Computed values

HSE06 hybrid DFT gives a Ta interstitial in rhombohedral lithium metaniobate [R3c, #161] (remark: a lower state may be missing; an unsure finite-size correction; a charge may not be stable; the guest may have taken a host atom's site; this method missed its lab check on levels) a zero phonon line (hole capture at charge +4) of 4.19 eV, a relaxation energy (hole capture at charge +4) of 0.72 eV, a mean phonon energy (hole capture at charge +4) of 93 meV, a lower bound on the Huang Rhys factor (hole capture at charge +4) of 7.8, a classical barrier to nonradiative capture (hole capture at charge +4) of 4.17 eV and an emission peak if radiative (hole capture at charge +4) of 3.47 eV. DD-RSH-CAM gives a B interstitial in 3C-carborundum [F4̄3m, #216] (remark: a lower state may be missing; a charge may not be stable; this method missed its lab check on levels) a zero phonon line (hole capture at charge +2) of 1.53 eV, a relaxation energy (hole capture at charge +2) of 0.74 eV, a mean phonon energy (hole capture at charge +2) of 69 meV, a lower bound on the Huang Rhys factor (hole capture at charge +2) of 10.7, a classical barrier to nonradiative capture (hole capture at charge +2) of 0.21 eV and an emission peak if radiative (hole capture at charge +2) of 0.79 eV. DD-RSH-CAM gives Sn on As's site in alpha-As2Te3 [C2/m] (on the 4i site with 6 Te neighbours at a mean 2.87 Å) (remark: a charge may not be stable; this method missed its lab check on levels) a zero phonon line (hole capture at charge -1) of 0.38 eV, a relaxation energy (hole capture at charge -1) of 0.08 eV, an emission peak if radiative (hole capture at charge -1) of 0.30 eV and an emission width at 300 K (hole capture at charge -1) of 0.16 eV. HSE06 hybrid DFT predicts that a substitutional Ti impurity at the Hf site in hafnium zirconate [Cmmm, #65] (remark: this method missed its lab check on levels) has a zero phonon line (hole capture at charge -1) of 3.56 eV, a relaxation energy (hole capture at charge -1) of 1.19 eV, a mean phonon energy (hole capture at charge -1) of 75 meV, a lower bound on the Huang Rhys factor (hole capture at charge -1) of 15.7, a classical barrier to nonradiative capture (hole capture at charge -1) of 1.18 eV and an emission peak if radiative (hole capture at charge -1) of 2.37 eV. HSE06 hybrid DFT gives a substitutional vanadium impurity at the Al site in aluminium nitride (remark: this method missed its lab check on levels) a zero phonon line (electron capture at charge +1) of 3.28 eV, a relaxation energy (electron capture at charge +1) of 0.85 eV, a mean phonon energy (electron capture at charge +1) of 96 meV, a lower bound on the Huang Rhys factor (electron capture at charge +1) of 8.8, a classical barrier to nonradiative capture (electron capture at charge +1) of 1.75 eV and an emission peak if radiative (electron capture at charge +1) of 2.43 eV. r²SCAN with HSE06 band edges gives a substitutional Mo impurity at the Ta site in tritantalum pentanitride [Cmcm, #63] (Wyckoff position 8f, coordinated by 6 N at 2.09 Å on average) (remark: a charge may not be stable) a zero phonon line (hole capture at charge 0) of 1.77 eV, a relaxation energy (hole capture at charge 0) of 0.46 eV, a mean phonon energy (hole capture at charge 0) of 72 meV, a lower bound on the Huang Rhys factor (hole capture at charge 0) of 6.4, a classical barrier to nonradiative capture (hole capture at charge 0) of 0.92 eV and an emission width at 300 K (hole capture at charge 0) of 0.46 eV. HSE06 hybrid DFT gives Fe on a lattice site in carbon [Fd3̄m, #227] (remark: this method missed its lab check on levels) a zero phonon line (hole capture at charge -1) of 3.99 eV, a relaxation energy (hole capture at charge -1) of 0.31 eV, a mean phonon energy (hole capture at charge -1) of 96 meV, a lower bound on the Huang Rhys factor (hole capture at charge -1) of 3.3, a classical barrier to nonradiative capture (hole capture at charge -1) of 10.82 eV and an emission peak if radiative (hole capture at charge -1) of 3.68 eV. DD-RSH-CAM gives interstitial Mn in ZrO2 [P42/nmc] (remark: a lower state may be missing; this method missed its lab check on levels) a zero phonon line (electron capture at charge +3) of 3.44 eV, a relaxation energy (electron capture at charge +3) of 1.99 eV, a mean phonon energy (electron capture at charge +3) of 69 meV, a classical barrier to nonradiative capture (electron capture at charge +3) of 0.26 eV, an emission peak if radiative (electron capture at charge +3) of 1.45 eV and an emission width at 300 K (electron capture at charge +3) of 0.94 eV. HSE06 hybrid DFT predicts that interstitial Ru in α-quartz GeO2 [P3121] (remark: a lower state may be missing; a charge may not be stable; this method missed its lab check on levels) has a zero phonon line (hole capture at charge +1) of 3.63 eV and a relaxation energy (hole capture at charge +1) of 3.23 eV. DD-RSH-CAM predicts that interstitial Ta in cubic BAs [F-43m] (remark: a lower state may be missing; this method missed its lab check on levels) has a zero phonon line (hole capture at charge 0) of 0.97 eV, a relaxation energy (hole capture at charge 0) of 0.06 eV, an emission peak if radiative (hole capture at charge 0) of 0.90 eV and an emission width at 300 K (hole capture at charge 0) of 0.13 eV. r²SCAN with HSE06 band edges gives Fe on Ga's site in CuAu-ordered GaAlAs2 [P-4m2] (an ordered alloy) (remark: this method missed its lab check on levels) a zero phonon line (electron capture at charge 0) of 0.93 eV, a relaxation energy (electron capture at charge 0) of 0.10 eV and an emission width at 300 K (electron capture at charge 0) of 0.17 eV. DD-RSH-CAM gives a Fe interstitial in disilicon dinitride oxide [Cmc2₁, #36] (remark: a lower state may be missing; this method missed its lab check on levels) a zero phonon line (hole capture at charge +1) of 4.30 eV, a relaxation energy (hole capture at charge +1) of 0.80 eV, a mean phonon energy (hole capture at charge +1) of 87 meV, a lower bound on the Huang Rhys factor (hole capture at charge +1) of 9.2, a classical barrier to nonradiative capture (hole capture at charge +1) of 3.85 eV and an emission peak if radiative (hole capture at charge +1) of 3.50 eV. HSE06 hybrid DFT predicts that a Cu interstitial in zircon (ZrSiO₄) (remark: a lower state may be missing; the carriers may be the host's own; this method missed its lab check on levels) has a zero phonon line (electron capture at charge +2) of 4.31 eV, a relaxation energy (electron capture at charge +2) of 1.38 eV, a mean phonon energy (electron capture at charge +2) of 69 meV, a classical barrier to nonradiative capture (electron capture at charge +2) of 1.56 eV, an emission peak if radiative (electron capture at charge +2) of 2.93 eV and an emission width at 300 K (electron capture at charge +2) of 0.78 eV. DD-RSH-CAM gives a substitutional Cu impurity at the Ti site in tetragonal barium metatitanate (remark: the perfect host is probably unstable at 0 K; this method missed its lab check on levels) a zero phonon line (electron capture at charge -1) of 3.29 eV, a relaxation energy (electron capture at charge -1) of 1.19 eV, a mean phonon energy (electron capture at charge -1) of 53 meV, a lower bound on the Huang Rhys factor (electron capture at charge -1) of 22.4, a classical barrier to nonradiative capture (electron capture at charge -1) of 0.93 eV and an emission peak if radiative (electron capture at charge -1) of 2.10 eV. HSE06 hybrid DFT gives a substitutional Mo impurity at the Sc site in ScAl₇N₈ (scandium aluminum nitride) [Cm, #8] (alloy with ordered site occupancies) a zero phonon line (electron capture at charge +2) of 3.44 eV, a relaxation energy (electron capture at charge +2) of 0.76 eV, a mean phonon energy (electron capture at charge +2) of 98 meV, a lower bound on the Huang Rhys factor (electron capture at charge +2) of 7.8, a classical barrier to nonradiative capture (electron capture at charge +2) of 2.38 eV and an emission peak if radiative (electron capture at charge +2) of 2.68 eV. DD-RSH-CAM gives a substitutional H impurity at the C site in tetraboron carbide [Cm, #8] (Wyckoff 2a site, 4-fold coordinated by B, mean neighbour distance 1.56 Å) (remark: this method missed its lab check on levels) a zero phonon line (electron capture at charge 0) of 2.98 eV, a relaxation energy (electron capture at charge 0) of 0.59 eV, a mean phonon energy (electron capture at charge 0) of 86 meV, a lower bound on the Huang Rhys factor (electron capture at charge 0) of 6.8, a classical barrier to nonradiative capture (electron capture at charge 0) of 2.45 eV and an emission peak if radiative (electron capture at charge 0) of 2.40 eV. DD-RSH-CAM predicts that a substitutional Co impurity at the Ga site in GaAl₇N₈ (gallium aluminum nitride) [Cm, #8] (alloy with ordered site occupancies) (remark: this method missed its lab check on levels) has a zero phonon line (electron capture at charge 0) of 3.53 eV, a relaxation energy (electron capture at charge 0) of 0.75 eV, a mean phonon energy (electron capture at charge 0) of 90 meV, a lower bound on the Huang Rhys factor (electron capture at charge 0) of 8.3, a classical barrier to nonradiative capture (electron capture at charge 0) of 2.58 eV and an emission peak if radiative (electron capture at charge 0) of 2.78 eV. r²SCAN with HSE06 band edges predicts that interstitial Si in wurtzite BeO [P63mc] (remark: a lower state may be missing; an unsure finite-size correction) has a zero phonon line (electron capture at charge +4) of 5.62 eV, a relaxation energy (electron capture at charge +4) of 4.01 eV and an emission width at 300 K (electron capture at charge +4) of 1.10 eV. HSE06 hybrid DFT gives a C interstitial in monoclinic diarsenic triselenide (remark: a lower state may be missing; a charge may not be stable; this method missed its lab check on levels) a zero phonon line (hole capture at charge -1) of 1.22 eV, a relaxation energy (hole capture at charge -1) of 0.35 eV, an emission peak if radiative (hole capture at charge -1) of 0.87 eV and an emission width at 300 K (hole capture at charge -1) of 0.34 eV. HSE06 hybrid DFT gives a substitutional C impurity at the S site in 2H-moly disulfide a zero phonon line (electron capture at charge 0) of 0.77 eV, a relaxation energy (electron capture at charge 0) of 0.10 eV, a mean phonon energy (electron capture at charge 0) of 56 meV, a lower bound on the Huang Rhys factor (electron capture at charge 0) of 1.8, a classical barrier to nonradiative capture (electron capture at charge 0) of 1.12 eV and an emission peak if radiative (electron capture at charge 0) of 0.67 eV. DD-RSH-CAM predicts that a substitutional B impurity at the Se site in 2H-molybdenum(IV) selenide has a zero phonon line (electron capture at charge 0) of 1.14 eV, a relaxation energy (electron capture at charge 0) of 0.08 eV, a mean phonon energy (electron capture at charge 0) of 53 meV, a lower bound on the Huang Rhys factor (electron capture at charge 0) of 1.6, a classical barrier to nonradiative capture (electron capture at charge 0) of 3.34 eV and an emission peak if radiative (electron capture at charge 0) of 1.05 eV. DD-RSH-CAM gives a substitutional Nb impurity at the Hf site in tetragonal hafnium(IV) oxide (remark: this method missed its lab check on levels) a zero phonon line (hole capture at charge 0) of 4.60 eV, a relaxation energy (hole capture at charge 0) of 1.23 eV, a mean phonon energy (hole capture at charge 0) of 70 meV, a lower bound on the Huang Rhys factor (hole capture at charge 0) of 17.6, a classical barrier to nonradiative capture (hole capture at charge 0) of 2.31 eV and an emission peak if radiative (hole capture at charge 0) of 3.37 eV. HSE06 hybrid DFT gives interstitial Mg in h-BN [P63/mmc] (remark: a lower state may be missing; the carriers may be the host's own; this method missed its lab check on levels) a zero phonon line (hole capture at charge +1) of 3.88 eV, a relaxation energy (hole capture at charge +1) of 1.16 eV, a mean phonon energy (hole capture at charge +1) of 105 meV, a lower bound on the Huang Rhys factor (hole capture at charge +1) of 11.0, a classical barrier to nonradiative capture (hole capture at charge +1) of 1.59 eV and an emission peak if radiative (hole capture at charge +1) of 2.72 eV. HSE06 hybrid DFT predicts that a N interstitial in GeAsSe [Pnna, #52] (remark: a lower state may be missing; this method missed its lab check on levels) has a zero phonon line (hole capture at charge -1) of 1.59 eV, a relaxation energy (hole capture at charge -1) of 0.28 eV, a mean phonon energy (hole capture at charge -1) of 17 meV, a lower bound on the Huang Rhys factor (hole capture at charge -1) of 16.4, a classical barrier to nonradiative capture (hole capture at charge -1) of 1.55 eV and an emission peak if radiative (hole capture at charge -1) of 1.31 eV.